Computed values

## reaction Ru(dmpd)2* → Ru(CH3C(CH)CHC(CH2)CH3)(dmpd)* + H* on Ru(0001) precovered with 1.3 dmpd per nm², 1.59 nm² cell, dmpd: 2,4-dimethylpentadienyl
harmonic transition-state theory on r2SCAN+rVV10//rev-vdW-DF2 results
remark: the same calculation in rev-vdW-DF2 missed its lab check on clean surfaces' barriers; may be too fast, as any rise to the separated fragments isn't counted
log10 of the forward rate constant in s⁻¹ at 200 °C: 11.8
log10 of the forward rate constant in s⁻¹ at 300 °C: 12.2
log10 of the forward rate constant in s⁻¹ at 400 °C: 12.4

## reaction MoH2Cp2* → MoH2(cyclo[CCHCHCHCH])(Cp)* + H* on Mo(110) precovered with 1.7 (Cp) per nm², surface cell area 1.75 nm²
harmonic transition-state theory on r2SCAN+rVV10//rev-vdW-DF2 results
remark: the same calculation in rev-vdW-DF2 missed its lab check on clean surfaces' barriers; an adsorbate's ring lies on the surface, and has nearly left its metal; may be too fast, as any rise to the separated fragments isn't counted
log10 of the forward rate constant in s⁻¹ at 200 °C: 3.7
log10 of the forward rate constant in s⁻¹ at 300 °C: 5.3
log10 of the forward rate constant in s⁻¹ at 400 °C: 6.5

## the reaction Ir(Me-amd)(CO)2* → Ir(CH3NC(CH3)NCH2)(CO)2* + H* on Ir(111) precovered with 6.2 CN per nm², 1.61 nm² cell, Me-amd: N,N'-dimethylacetamidinate
harmonic transition-state theory on r2SCAN+rVV10//rev-vdW-DF2 results
remark: the same calculation in rev-vdW-DF2 missed its lab check on clean surfaces' barriers; the layer rearranges into a higher form than its reference, and a lower one may exist; the search may have missed a lower arrangement of the layer
log10 of the forward rate constant in s⁻¹ at 200 °C: 3.8
log10 of the forward rate constant in s⁻¹ at 300 °C: 5.1
log10 of the forward rate constant in s⁻¹ at 400 °C: 6.0
log10 of the unblocked reaction probability per gas-surface encounter at 300 °C (no blocking by the layer): 0.0

## the reaction Al(CH2CHCH2)I2* → Al(CH2CHCH2)I* + I* on Al-terminated NiAl(100)
harmonic transition-state theory on rev-vdW-DF2 results
remark: this method missed its lab check on barriers
log10 of the forward rate constant in s⁻¹ at 200 °C: 11.5
log10 of the forward rate constant in s⁻¹ at 300 °C: 11.7
log10 of the forward rate constant in s⁻¹ at 400 °C: 11.8
300 °C reverse rate constant per site at unit coverages, log10(k/s⁻¹): 10.3
log10 of the reaction probability per gas-surface collision at 300 °C: 0.0

## the reaction NH3* + Cl* → NH2* + HCl* on Sc/Si-terminated ScSi(010) (axes c < a < b)
harmonic transition-state theory on optB88-vdW//rev-vdW-DF2 results
remark: the same calculation in rev-vdW-DF2 missed its lab check on barriers; freeing the products takes more than this barrier; the path's real top is probably higher; only an estimate, as no saddle converged; a reactant or product has no intact minimum
log10 of the forward rate constant in s⁻¹ at 200 °C, per site at unit coverages: -5.5
log10 of the forward rate constant in s⁻¹ at 300 °C, per site at unit coverages: -2.3
log10 of the forward rate constant in s⁻¹ at 400 °C, per site at unit coverages: -0.1

## CH3CH2O* → CH3CHO* + H* on Ni(111)
harmonic transition-state theory on RPBE//rev-vdW-DF2 results
log10 of the forward rate constant in s⁻¹ at 200 °C: 4.1
log10 of the forward rate constant in s⁻¹ at 300 °C: 5.7
log10 of the forward rate constant in s⁻¹ at 400 °C: 6.8
300 °C reverse rate constant per site at unit coverages, log10(k/s⁻¹): 8.3

## Rh(CH2CHCH2)(CO)2* → Rh(CO)2* + CH2CHCH2* step on a mixed Al/Rh-terminated RhAl(110) slab carrying 7.9 co-adsorbed H per nm², surface cell area 1.01 nm²
harmonic transition-state theory on r2SCAN+rVV10//rev-vdW-DF2 results
remark: the same calculation in rev-vdW-DF2 missed its lab check on clean surfaces' barriers; the surface itself rearranges; the layer rearranges into a higher form than its reference, and a lower one may exist; may be too fast, as any rise to the separated fragments isn't counted
log10 of the forward rate constant in s⁻¹ at 200 °C: -8.1
log10 of the forward rate constant in s⁻¹ at 300 °C: -4.3
log10 of the forward rate constant in s⁻¹ at 400 °C: -1.7
log10 of the unblocked reaction probability per gas-surface encounter at 300 °C (no blocking by the layer): -1.0

## the reaction CH2C* → CHC* + H* on Al/Cu-terminated θ-CuAl2(101)
harmonic transition-state theory on optB88-vdW//rev-vdW-DF2 results
remark: the same calculation in rev-vdW-DF2 missed its lab check on barriers; the surface itself rearranges
log10 of the forward rate constant in s⁻¹ at 200 °C: 2.0
log10 of the forward rate constant in s⁻¹ at 300 °C: 3.9
log10 of the forward rate constant in s⁻¹ at 400 °C: 5.3

## the reaction SiI2N(CH3)2* → N(CH3)2* + SiI2* on Mo/Si-terminated tetragonal MoSi2(110)
harmonic transition-state theory on optB88-vdW//rev-vdW-DF2 results
remark: the same calculation in rev-vdW-DF2 missed its lab check on barriers; an adsorbate has partly split; the barrier may be far too high, as the path may not begin at the reactant's lowest pose
log10 of the forward rate constant in s⁻¹ at 200 °C: -0.2
log10 of the forward rate constant in s⁻¹ at 300 °C: 2.0
log10 of the forward rate constant in s⁻¹ at 400 °C: 3.5

## Br loss from SiBrCH3* to give SiCH3* and Br* on the Si-terminated (210) facet of HfSi (axis convention b < c < a)
harmonic transition-state theory on optB88-vdW//rev-vdW-DF2 results
remark: the same calculation in rev-vdW-DF2 missed its lab check on barriers; only an estimate, as no saddle converged
log10 of the forward rate constant in s⁻¹ at 200 °C: 12.1
log10 of the forward rate constant in s⁻¹ at 300 °C: 12.2
log10 of the forward rate constant in s⁻¹ at 400 °C: 12.3
300 °C reverse rate constant per site at unit coverages, log10(k/s⁻¹): 12.7

## cleavage of bromine from surface-bound SiH2Br2, with SiH2Br and Br both staying adsorbed, on Mo5Si3(110) terminated by silicon
harmonic transition-state theory on rev-vdW-DF2 results
remark: this method missed its lab check on barriers; it probably has a faster way to split
log10 of the forward rate constant in s⁻¹ at 200 °C: 5.5
log10 of the forward rate constant in s⁻¹ at 300 °C: 6.8
log10 of the forward rate constant in s⁻¹ at 400 °C: 7.6
300 °C reverse rate constant per site at unit coverages, log10(k/s⁻¹): -2.3
log10 of the reaction probability per gas-surface collision at 300 °C: 0.0

## reaction Ni(dmap)2* → Ni(CH3N(CH3)CHCH(CH3)O)(dmap)* + H* on Ni/Si-terminated NiSi(111) precovered with 3.9 I per nm², 1.54 nm² cell, dmap: 1-dimethylamino-2-propoxide
harmonic transition-state theory on RPBE//rev-vdW-DF2 results
remark: the barrier may be far too high, as the path may not begin at the reactant's lowest pose; the layer rearranges into a higher form than its reference, and a lower one may exist; may be too fast, as any rise to the separated fragments isn't counted
log10 of the forward rate constant in s⁻¹ at 200 °C: -17.5
log10 of the forward rate constant in s⁻¹ at 300 °C: -12.3
log10 of the forward rate constant in s⁻¹ at 400 °C: -8.7

## the reaction AlHI* → AlH* + I* on Al/Cu-terminated η2-CuAl(001) (axes b < c < a)
harmonic transition-state theory on r2SCAN+rVV10//rev-vdW-DF2 results
remark: the same calculation in rev-vdW-DF2 missed its lab check on barriers
log10 of the forward rate constant in s⁻¹ at 200 °C: 8.3
log10 of the forward rate constant in s⁻¹ at 300 °C: 9.0
log10 of the forward rate constant in s⁻¹ at 400 °C: 9.5
300 °C reverse rate constant per site at unit coverages, log10(k/s⁻¹): 8.6

## process Hf(NH)F(a) → Hf(HF)N(a) at the Hf/N-terminated HfN(100) surface
harmonic transition-state theory on RPBE//rev-vdW-DF2 results
remark: probably too high; no saddle, and the path may rise further; a reactant or product has no intact minimum
log10 of the forward rate constant in s⁻¹ at 200 °C: -15.4
log10 of the forward rate constant in s⁻¹ at 300 °C: -10.2
log10 of the forward rate constant in s⁻¹ at 400 °C: -6.5

## Si3H8* dissociation to SiH3SiHSiH3* + H* on the (110) face of Si-terminated Mo3Si carrying 3.7 PF3 per nm², surface cell area 1.35 nm²
harmonic transition-state theory on optB88-vdW//rev-vdW-DF2 results
remark: the same calculation in rev-vdW-DF2 missed its lab check on clean surfaces' barriers; the layer rearranges into a higher form than its reference, and a lower one may exist; the barrier may be too high, as the path starts above the reactants' lowest state
log10 of the forward rate constant in s⁻¹ at 200 °C: 3.7
log10 of the forward rate constant in s⁻¹ at 300 °C: 5.3
log10 of the forward rate constant in s⁻¹ at 400 °C: 6.5
300 °C reverse rate constant per site at unit coverages, log10(k/s⁻¹): 2.4

## the reaction SiH3Cl* → SiH3* + Cl* on Co/Si-terminated CoSi(100) precovered with 3.2 Me-amd per nm², 1.56 nm² cell, Me-amd: N,N'-dimethylacetamidinate
harmonic transition-state theory on r2SCAN+rVV10//rev-vdW-DF2 results
remark: the same calculation in rev-vdW-DF2 missed its lab check on clean surfaces' barriers; the surface itself rearranges; the layer rearranges into a higher form than its reference, and a lower one may exist; it may split as it lands; the layer has a lower arrangement that the search missed; the slab's lower magnetic state isn't used
log10 of the forward rate constant in s⁻¹ at 200 °C: 6.5
log10 of the forward rate constant in s⁻¹ at 300 °C: 7.6
log10 of the forward rate constant in s⁻¹ at 400 °C: 8.4

## Si2Cl6(ads) → SiCl2SiCl3(ads) + Cl(ads) on Si-terminated PtSi(011), axes b < a < c, at an Si precoverage of 15.8 nm⁻², surface cell area 1.58 nm²
harmonic transition-state theory on RPBE//rev-vdW-DF2 results
remark: the search may have missed a lower arrangement of the layer; DFT didn't follow the whole path; may be too fast, as any rise to the separated fragments isn't counted; the reactant is unbound in this method, so this means little
log10 of the forward rate constant in s⁻¹ at 200 °C: 3.5
log10 of the forward rate constant in s⁻¹ at 300 °C: 5.0
log10 of the forward rate constant in s⁻¹ at 400 °C: 6.1

## AlH(acac)* → AlH* + acac* on the Al-terminated Ni2Al3(10-11) surface, acac: acetylacetonate
harmonic transition-state theory on r2SCAN+rVV10//rev-vdW-DF2 results
remark: the same calculation in rev-vdW-DF2 missed its lab check on barriers
log10 of the forward rate constant in s⁻¹ at 200 °C: 1.5
log10 of the forward rate constant in s⁻¹ at 300 °C: 3.6
log10 of the forward rate constant in s⁻¹ at 400 °C: 5.1
300 °C reverse rate constant per site at unit coverages, log10(k/s⁻¹): 3.7

## reaction Ru(Me-amd)2(CO)2* → Ru(Me-amd)2(CO)* + CO* on Al-terminated RuAl(100) precovered with 1.9 Me-amd per nm², 1.61 nm² cell, Me-amd: N,N'-dimethylacetamidinate
harmonic transition-state theory on RPBE//rev-vdW-DF2 results
remark: DFT didn't follow the whole path; may be too fast, as any rise to the separated fragments isn't counted; the reactant is unbound in this method, so this means little
log10 of the forward rate constant in s⁻¹ at 200 °C: 1.2
log10 of the forward rate constant in s⁻¹ at 300 °C: 3.3
log10 of the forward rate constant in s⁻¹ at 400 °C: 4.8

## step H2O2* → OOH* + H* on hfac-precovered Rh(111) (1.3 hfac/nm²), 1.57 nm² cell, hfac: hexafluoroacetylacetonate
harmonic transition-state theory on optB88-vdW//rev-vdW-DF2 results
remark: the same calculation in rev-vdW-DF2 missed its lab check on clean surfaces' barriers; an adsorbed state may be short-lived; only an estimate, as no saddle converged; may be too fast, as any rise to the separated fragments isn't counted; a reactant or product has no intact minimum
log10 of the forward rate constant in s⁻¹ at 200 °C: 3.6
log10 of the forward rate constant in s⁻¹ at 300 °C: 5.0
log10 of the forward rate constant in s⁻¹ at 400 °C: 6.1

## SiH3N(CH3)2* → N(CH3)2* + SiH3* on C54-TiSi2(111) (Si-terminated) with 5.9 I/nm² preadsorbed, surface cell area 1.36 nm²
harmonic transition-state theory on rev-vdW-DF2 results
remark: this method missed its lab check on clean surfaces' barriers; an adsorbed state may be short-lived; the layer has a lower arrangement that the search missed; the surface itself rearranges; may be too fast, as any rise to the separated fragments isn't counted
log10 of the forward rate constant in s⁻¹ at 200 °C: 4.1
log10 of the forward rate constant in s⁻¹ at 300 °C: 5.0
log10 of the forward rate constant in s⁻¹ at 400 °C: 5.7

## reaction AlH(CH3)2* → Al(CH3)2* + H* on Al-terminated γ-TiAl(110) precovered with 17.5 F per nm², surface cell area 1.37 nm²
harmonic transition-state theory on RPBE//rev-vdW-DF2 results
remark: the surface itself rearranges; an adsorbed state may be short-lived; it may split as it lands; the layer has a lower arrangement that the search missed; the barrier may be too high, as the path starts above the reactants' lowest state; the layer rearranges into a higher form than its reference, and a lower one may exist; the search may have missed a lower arrangement of the layer; may include a further rebuilding of the surface
log10 of the forward rate constant in s⁻¹ at 200 °C: -4.1
log10 of the forward rate constant in s⁻¹ at 300 °C: -1.1
log10 of the forward rate constant in s⁻¹ at 400 °C: 0.9

## the reaction TaI5* → TaI4* + I* on Si-terminated TaSi2(10-12) precovered with 11.8 Si per nm², 1.53 nm² cell
harmonic transition-state theory on optB88-vdW//rev-vdW-DF2 results
remark: the same calculation in rev-vdW-DF2 missed its lab check on clean surfaces' barriers; an adsorbed state may be short-lived; the saddle has no imaginary mode on a rigid slab; may be too fast, as any rise to the separated fragments isn't counted
log10 of the forward rate constant in s⁻¹ at 200 °C: 12.0
log10 of the forward rate constant in s⁻¹ at 300 °C: 12.1
log10 of the forward rate constant in s⁻¹ at 400 °C: 12.1

## SiH3CH3* dissociation to SiH2CH3* + H* on the (111) face of Si-terminated CoSi2 carrying 1.8 PF3 per nm², surface cell area 1.12 nm²
harmonic transition-state theory on rev-vdW-DF2 results
remark: this method missed its lab check on clean surfaces' barriers
log10 of the forward rate constant in s⁻¹ at 200 °C: 7.1
log10 of the forward rate constant in s⁻¹ at 300 °C: 7.9
log10 of the forward rate constant in s⁻¹ at 400 °C: 8.5
300 °C reverse rate constant per site at unit coverages, log10(k/s⁻¹): 2.6